DFT results

[hybrid DFT (HSE06)] diffusion of the As interstitial or interstitialcy along the Σ5 (001) twist grain boundary in diamond-cubic Si, charge 0 (remark: not checked against measurements): ΔE_seg (reference: same defect in bulk Si, < 0 favors segregation) = -2.12 eV